First-principles data

Si0.5Ge0.5(100)-2×1 capped with one H per dimer atom, etch step H(g) → H (on its neighbour Si), with the surface's Ge-Si parted (the first reaction of H• near the Ge-Si back bond of (*Si)2(*SiH)GeH), near the site: one Si atom starts bonded to Si at 2.35, Ge at 2.38, Ge at 2.40, Ge at 2.41 Å, 1.22 nm² cell by HSE06-D3(BJ)//r²SCAN+rVV10 (remark: not checked against measurements; one random arrangement of the alloy) → reaction energy from the separated reactants to the product -1.07 eV